We ran PBEsol on tetragonal HfTiNbN3 (No. 107) (+1% axial strain along [110] at fixed cross-section) and found that its density of states N(E) averaged over approximately E_F ± 0.2 eV is 0.385 states/eV per atom, its ΔE vs. the undeformed cell is 1.811 meV atom⁻¹ and its uniaxial stress (tension positive) is 6.278 GPa.